Calculated properties

PtCu [P63/mmc, hexagonal] by PBEsol → density of electronic states g(E) within roughly 0.4 eV on either side of the Fermi level 0.531 states/eV per atom, largest normal-mode wavenumber at the simulation cell's Brillouin-zone center 242.8 1/cm
BaCdCu2Hg [F222, orthorhombic] by BEEF-vdW → density of electronic states g(E) within roughly 0.4 eV on either side of the Fermi level 0.521 states/eV per atom
Hf2ZrS2Se2Te2 [C2/m, monoclinic] by SCAN+rVV10 → density of electronic states g(E) within roughly 0.4 eV on either side of the Fermi level 0.163 states/eV per atom, enthalpy of mixing ΔH_mix from the C2/m end members Hf3S2Se2Te2 and Zr3S2Se2Te2 -8.098 meV per atom
Ta2NbVS8 [Pmm2, orthorhombic] by LDA → density of electronic states g(E) within roughly 0.4 eV on either side of the Fermi level 0.701 states/eV per atom, maximum site-projected spin moment 0.000 μ_B, degree of spin polarisation around EF -0.27 %
Sc6CuAuIn4 [I4/mmm, tetragonal], +1.5% biaxial strain parallel to (001) by PBEsol → density of electronic states g(E) within roughly 0.4 eV on either side of the Fermi level 0.809 states/eV per atom, total energy per atom referenced to zero strain 1.915 meV per atom, mean in-plane stress σ∥ (positive = tensile) 0.867 GPa
MgFeO4 [Pnc2], on the lattice of MgRuO4 by revTPSS → density of electronic states g(E) within roughly 0.4 eV on either side of the Fermi level 0.219 states/eV per atom, degree of spin polarisation around EF 45.15 %, maximum site-projected spin moment 2.000 μ_B
NaAuF2 [P21/m, monoclinic] by optB86b-vdW → density of electronic states g(E) within roughly 0.4 eV on either side of the Fermi level 0.288 states/eV per atom
BeCu2GeTe4 [I-42m, tetragonal] by r²SCAN+SOC → density of electronic states g(E) within roughly 0.4 eV on either side of the Fermi level 0.182 states/eV per atom
TaTi2Si3C6 [P3m1] by r2SCAN (remark: doubtful: the average over energy may be far from the value at the Fermi level itself, and can even change the other way) → density of electronic states g(E) within roughly 0.4 eV on either side of the Fermi level 0.251 states/eV per atom
Hg3Cu [Pm-3m, cubic] by LDA → density of electronic states g(E) within roughly 0.4 eV on either side of the Fermi level 0.367 states/eV per atom
rock-salt ScN [Fm-3m, cubic] by LDA → density of electronic states g(E) within roughly 0.4 eV on either side of the Fermi level 0.042 states/eV per atom
ZrTaSn2S4Se4 [C2/m] by HSE06 → density of electronic states g(E) within roughly 0.4 eV on either side of the Fermi level 0.184 states/eV per atom
Hf6Al3CN2 [C2/m] by PBEsol → density of electronic states g(E) within roughly 0.4 eV on either side of the Fermi level 0.319 states/eV per atom, shear modulus (VRH average) 99.00 GPa, VRH-averaged elastic modulus E 244.4 GPa, largest normal-mode wavenumber at the simulation cell's Brillouin-zone center 645.5 1/cm, ν_VRH 0.235, polycrystalline P-wave velocity 5.212 km s⁻¹
Mg2ScAg [P4/mmm, tetragonal] by LDA (VWN) → density of electronic states g(E) within roughly 0.4 eV on either side of the Fermi level 0.748 states/eV per atom
TiTa2W [Immm, orthorhombic] by LDA → density of electronic states g(E) within roughly 0.4 eV on either side of the Fermi level 1.180 states/eV per atom
zinc-blende InBi by WC → density of electronic states g(E) within roughly 0.4 eV on either side of the Fermi level 0.141 states/eV per atom
Mo8CuAg [P-1, triclinic] by HSE06 → density of electronic states g(E) within roughly 0.4 eV on either side of the Fermi level 0.678 states/eV per atom
Hf2TiCoV4Ge4 [Amm2, orthorhombic], P = 15 GPa by PBEsol → density of electronic states g(E) within roughly 0.4 eV on either side of the Fermi level 0.702 states/eV per atom
TaRhPtMn [I-4m2, tetragonal] by optB88-vdW → density of electronic states g(E) within roughly 0.4 eV on either side of the Fermi level 0.735 states/eV per atom, maximum site-projected spin moment 2.612 μ_B
W3VSi2C6 [P3m1, trigonal], P = 10 GPa by mBEEF → density of electronic states g(E) within roughly 0.4 eV on either side of the Fermi level 0.451 states/eV per atom
Ta3WO6 [R3, rhombohedral] by HSE12 → density of electronic states g(E) within roughly 0.4 eV on either side of the Fermi level 0.346 states/eV per atom
ZrNb2AlC2 [P63/mmc, hexagonal] by r2SCAN → density of electronic states g(E) within roughly 0.4 eV on either side of the Fermi level 0.286 states/eV per atom
V6Pd2CuAu [Amm2] by HISS → density of electronic states g(E) within roughly 0.4 eV on either side of the Fermi level 0.513 states/eV per atom, enthalpy of mixing ΔH_mix from the I4mm end members V3PdCu and V3PdAu 2.485 meV per atom
VMoNi10 [P-1, triclinic] by LDA → density of electronic states g(E) within roughly 0.4 eV on either side of the Fermi level 1.067 states/eV per atom